Q: What does rev-vdW-DF2 give for O2 adsorbed on the MeCp-precovered Rh(111) surface (1.9 MeCp/nm²) (1.57 nm² cell)?
A: The d_min(O–Rh), adsorbate O to surface Rh is 1.98 Å and the oxygen–oxygen bond length in the adsorbate is 1.45 Å.